## a-InGaZnO4 at a low density of 5.24 g/cm³, O atom (neighbours Ga at 1.96 Å (which has 5 O), Zn at 2.00 Å (4 O), In at 2.03 Å (5 O)), defect-free, quenched sample 2, 1 eV broadening, energy scale calibrated to ZnO's measured peak
LAK with a full core hole on r2SCAN geometries results
remark: not checked against measurements; a learned potential made the glass
oxygen K-edge photoabsorption cross section at peak 1 of 3: 0.67 Mb
σ_abs at O K-edge peak 2 of 3: 0.73 Mb
photoabsorption cross-section σ at the 3rd of 3 O K-edge peaks: 0.79 Mb